Calculated properties

Within PBE0-D3(BJ)//ωB97X-D3(BJ), the reactant complex of the gas-phase oxidative addition Ir(Me-amd)(CO) + NH3 → IrH(Me-amd)(NH2)(CO) (singlet; Me-amd: N,N'-dimethylacetamidinate) (remark: not checked against measurements) is found to have an enthalpy change from the free reactants at 298 K of -166.6 kJ/mol.
Within PW6B95-D3(BJ)//ωB97X-D3(BJ), the product complex of the gas-phase reaction Ru(EtCp)(dmpd) + SiH(NH2)3 → RuH(dmpd) + Si(NH2)3(cyclo[C(CH2CH3)CHCHCHCH]) (singlet; second reactant: a molecular model of a hydride on nitride; surface modeled: silicon nitride; dmpd: 2,4-dimethylpentadienyl) (remark: not checked against measurements) is found to have an enthalpy change from the free reactants at 298 K of 88.7 kJ/mol.
Within PW6B95-D3(BJ)//ωB97X-D3(BJ), an intermediate in the gas-phase ligand-exchange reaction TaF5 + AlH3 → TaHF4 + AlH2F (singlet, with both the old and the new bonds) (remark: not checked against measurements) is found to have an enthalpy change from the free reactants at 298 K of -129.7 kJ/mol.
Within PW6B95-D3(BJ)//ωB97X-D3(BJ), the product complex (PC) for the ligand exchange MoI4(g) + AlH3(g) → MoHI3(g) + AlH2I(g) (triplet) (remark: not checked against measurements) is found to have an enthalpy change from the free reactants at 298 K of -131.4 kJ/mol.
Within PBE0-D3(BJ)//ωB97X-D3(BJ), the product complex (PC) for the ligand exchange WO2Cl2(g) + Al(CH3)3(g) → WO2(CH3)Cl(g) + Al(CH3)2Cl(g) (singlet) (remark: not checked against measurements) is found to have an enthalpy change from the free reactants at 298 K of -161.3 kJ/mol.
Within r2SCAN-D4//ωB97X-D3(BJ), the exit-channel complex of the gas-phase MoOCl4 + CH3 → MoOCl3 + CH3Cl abstraction (doublet) (remark: not checked against measurements) is found to have an enthalpy change from the free reactants at 298 K of -149.1 kJ/mol.
the entrance-channel complex of the gas-phase Al(CH3)2Cl + CH3 → Al(CH3)2 + CH3Cl abstraction (doublet) was studied in ωB97M-V//ωB97X-D3(BJ) (remark: not checked against measurements), where its enthalpy change from the free reactants at 298 K equals -28.0 kJ/mol.
the product complex for the gas-phase protonolysis reaction Rh(CH2CHCH2)(CO)2 + HI → RhI(CO)2 + CH3CHCH2 (singlet) was studied in r2SCAN-D4//ωB97X-D3(BJ) (remark: not checked against measurements), where its enthalpy change from the free reactants at 298 K equals -117.2 kJ/mol.